Calculated properties

CsRbAgAs (No. 11) was studied in r2SCAN+rVV10, where its electrons per atom (filled shells, Cs 5p) equals 6.0, its band centre from the valence band top (filled shells, Cs 5p) equals -9.65 eV, its electrons per atom (filled shells, Rb 4p) equals 6.0, its band centre from the valence band top (filled shells, Rb 4p) equals -12.13 eV, its electrons per atom (filled shells, Ag 4d) equals 9.8 and its band centre from the valence band top (filled shells, Ag 4d) equals -4.01 eV.
Zr8Fe2Ni (C2/m) was studied in r²SCAN, where its electrons per atom (filled shells, Zr 4d) equals 3.1, its band centre from the Fermi level (filled shells, Zr 4d) equals -1.81 eV, its electrons per atom (filled shells, Fe 3d) equals 6.9, its band centre from the Fermi level (filled shells, Fe 3d) equals -1.83 eV, its electrons per atom (filled shells, Ni 3d) equals 8.8 and its band centre from the Fermi level (filled shells, Ni 3d) equals -2.34 eV.